Calculated properties

Crystal & Method & Remark & Result \\
\hline
low-density a-InGaZnO4 (5.24 g/cm³) with interstitial H & DD-PBE0 & a learned potential made the glass; not checked against measurements; in r2SCAN it would probably ionise first at some sites; a larger cell would probably lower r2SCAN's barrier at some sites & inter-site standard deviation of the lowest single-step barrier, metal-bound H to hydroxyl, charge -1 0.46 eV \\
interstitial H in amorphous In-Ga oxide (In:Ga = 1:5) & DD-PBE0 & a learned potential made the glass; not checked against measurements; a larger cell would probably lower r2SCAN's barrier at some sites & inter-site standard deviation of the lowest single-step barrier, metal-bound H to hydroxyl, charge -1 0.32 eV \\
O vacancy capturing one H in amorphous In-Ga-O (In:Ga = 1:2) & HSE06 & a learned potential made the glass; not checked against measurements & standard deviation among sites of the lowest barrier to a single H jump between cations, q = +1 0.74 eV; inter-site standard deviation of the lowest single-step barrier, metal-bound H to hydroxyl, charge +1 0.23 eV \\
O vacancy holding two H in amorphous In-Zn oxide (In:Zn = 1:2) & HSE06 (relaxed in HSE06) & a learned potential made the glass; not checked against measurements & standard deviation among sites of the lowest barrier to a single H jump between cations, q = 0 0.32 eV \\
H interstitial in 5:1:3 (In:Ga:Zn) amorphous In-Ga-Zn oxide & HISS & a learned potential made the glass; not checked against measurements; only 4 of 24 sites gave a value; in r2SCAN it would probably ionise first at some sites; a larger cell would probably lower r2SCAN's barrier at most sites & inter-site standard deviation of the lowest single-step barrier, metal-bound H to hydroxyl, charge -1 0.17 eV \\
interstitial H in amorphous Ga2O3 & HISS & a learned potential made the glass; not checked against measurements & site-to-site standard deviation of the minimum single-hop proton migration barrier to another O, q = +1 0.21 eV; inter-site standard deviation of the lowest single-step barrier, metal-bound H to hydroxyl, charge -1 0.46 eV \\
O vacancy capturing one H in amorphous In-Zn-O (In:Zn = 1:5) & r²SCAN & a learned potential made the glass; not checked against measurements & standard deviation among sites of the lowest barrier to a single H jump between cations, q = +1 0.59 eV \\
V_O defect in amorphous In-Ga-Zn oxide, In/Ga/Zn = 2/1/3 & r²SCAN & a learned potential made the glass; not checked against measurements & site-to-site standard deviation of the minimum single-hop vacancy migration barrier, q = +2 0.24 eV \\
O vacancy holding two H in amorphous In-Ga oxide (In:Ga = 2:1) & r²SCAN & a learned potential made the glass; not checked against measurements; in r2SCAN it would probably ionise first at most sites & standard deviation among sites of the lowest barrier to a single H jump between cations, q = 0 0.45 eV \\
oxygen vacancy (V_O) in amorphous gallium zinc oxide with Ga:Zn = 1:5 & DD-PBE0 & a learned potential made the glass; not checked against measurements & site-to-site standard deviation of the minimum single-hop vacancy migration barrier, q = +2 0.41 eV \\
V_O defect in amorphous In-Ga-Zn oxide, In/Ga/Zn = 1/3/2 & HISS & a learned potential made the glass; not checked against measurements & site-to-site standard deviation of the minimum single-hop vacancy migration barrier, q = +2 0.38 eV \\
H interstitial in amorphous Ga-Zn-O (Ga:Zn = 5:1) & HISS & a learned potential made the glass; not checked against measurements & site-to-site standard deviation of the minimum single-hop proton migration barrier to another O, q = +1 0.28 eV; standard deviation among sites of the lowest barrier to a single H jump between cations, q = -1 0.37 eV; inter-site standard deviation of the lowest single-step barrier, metal-bound H to hydroxyl, charge -1 0.37 eV \\